According to r²SCAN, the (311) face of La3Sb in #221 (film 8.9 angstroms in thickness) has a surface energy of 0.84 J/m2.
At the HISS level, Ag9Cu in #83 shows a density of states within about 0.2 eV of the Fermi level of 0.229 states/eV per atom.
At the PBEsol level, a neutral vacancy on the palladium sublattice (site 3 of 4) in Sr3YPd8 in #8 (pure-element reservoirs, 36-atom supercell) shows a formation energy of 1.99 eV.
At the r²SCAN+SOC level, the (001) surface of ScPdGa in Pnma (3.7 Å film) shows a work function of 4.27 eV.
According to AM05, the (010) surface of CsMgTlTe2 in C2/m (4.7 Å film) has an electron affinity of 1.30 eV.
At the HSE06 level, Sc2HfRu3 in #123 shows a density of states within about 0.4 eV of the Fermi level of 0.441 states/eV per atom.
At the r²SCAN level, the (110) face of lithium aluminum selenide (LiAlSe2) in #122 (film 4.1 angstroms in thickness) shows a surface energy of 0.31 J/m2.
According to HSE06, AlB6P5As2 in #8 has a density of states within about 0.4 eV of the Fermi level of 0.098 states/eV per atom.
According to HSE06, a neutral Cu vacancy in Cu2ZnGaTe4 in I-42m (32-atom cell) has a density of states within about 0.4 eV of the Fermi level of 0.442 states/eV per atom.
At the HISS level, the (110) surface of TaNbCrFe in P4mm (6.5 Å film) (remark: doubtful: it includes the strain energy of another functional's geometry) shows a surface energy of 2.09 J/m2.
At the HSE06 level, a silicon dopant on an oxygen site (site 3 of 4) in post-titanite CaGe2O5 (substitution level 1/20) shows a substitution energy of 4.63 eV.
According to r²SCAN, a neutral vacancy on the iridium sublattice in TaIrCoAl in #160 (pure-element reservoirs, 32-atom supercell) (remark: doubtful: it includes the strain energy of another functional's geometry) has a formation energy of 3.80 eV.
According to HISS, Ba6Sr2Pd in #225 has a calculated band gap of 0.00 eV.
According to r²SCAN, the (100) face of Pd5Au in #12 (film 9.0 angstroms in thickness) has a mean distance to the nearest neighbour of 2.765 Å, a distance between the film's outermost nuclei of 7.011 Å and a shortest distance between two atoms of 2.733 Å.
At the r²SCAN level, a neutral vacancy on the carbon sublattice (site 1 of 4) in Hf2Ti6C5 in #8 (pure-element reservoirs, 26-atom supercell) shows a formation energy of 3.27 eV.
At the r²SCAN level, the (001) face of Au8In2Ge in #71 (film 11.8 angstroms in thickness) shows a work function of 4.41 eV.
At the HSE12s+SOC level, the (110) face of fluorite-type PtSn2 (film 9.1 angstroms in thickness) (remark: doubtful: it includes the strain energy of another functional's geometry) shows a surface energy of 0.65 J/m2.
At the r²SCAN+D3(BJ) level, Sc6Sb3AsSe2 in #12 shows a density of states within about 0.4 eV of the Fermi level of 0.384 states/eV per atom.
According to optB88-vdW, a tin dopant on a silicon site in zinc metasilicate (ZnSiO3) in #72 (8.33% Sn-doped) has a calculated widest gap near the Fermi level of 3.062 eV and a calculated gap between filled and empty levels of 3.062 eV.
At the r²SCAN level, a tantalum dopant on a tungsten site (site 2 of 2) in ordered W0.75Mo0.25O3 in #25 (substitution level 1/6) (remark: doubtful) shows a substitution energy of -0.70 eV.
At the r²SCAN level, F substituting for N (next to 2 Nb, 1 Ti and 3 W) in TiNbW2N4 in Amm2 (1 in 12) shows a substitution energy of 1.97 eV.
According to r²SCAN, a neutral vacancy on the nitrogen sublattice (site 1 of 2) in β-ditantalum nitride (supercell of 27 atoms, under nitrogen-rich conditions) has a formation energy of 3.48 eV.
According to PBEsol, CaLa4Ag5 in P4/mmm has a density of states within about 0.2 eV of the Fermi level of 1.006 states/eV per atom.
At the SevenNet-l3i5 (machine-learned potential) level, scandium arsenate (ScAsO4) in #14 shows a bulk modulus of 174 GPa.
According to PET-MAD-S 1.6+D3(BJ) (machine-learned potential), a neutral Zn-on-Be antisite in BeZnSe2 in Pmc21 (32-atom cell, from the pure elements) has a formation energy of 0.20 eV.
At the PBEsol level, Ti2GeO6 in #136 shows a volume of 10.1 Å³/atom.
At the vdW-DF-cx level, Ag2Sn in I4/mmm (remark: doubtful) shows a mean Fermi velocity of 9.669 10⁵ m/s.
According to HSE06, a mercury dopant on a gallium site (site 2 of 2) in ordered In0.6Ga0.4As0.8Sb0.2 in #160 (substitution level 1/8) (remark: doubtful) has a net spin moment of the cell of 0.000 μB and a largest spin moment on one atom of 0.000 μB.
At the PET-OMAD-S (machine-learned potential) level, the (110) face of LaYRhCu in #216 (film 7.4 angstroms in thickness) shows a surface energy of 0.91 J/m2.
At the r²SCAN level, YCuSi in P63/mmc shows a density of states within about 0.4 eV of the Fermi level of 0.417 states/eV per atom.
According to HSE03, Lu3ScNb4Si4 in I4mm (remark: doubtful: it includes the strain energy of another functional's geometry) has an energy of mixing from ScNbSi and LuNbSi in the P4/nmm structure of 4.039 meV/atom.
At the MACE-MPA-0 (machine-learned potential) level, a molybdenum dopant on a niobium site in Rb2NbSeCl5 in #107 (substitution level 1/4) shows a substitution energy of 2.37 eV.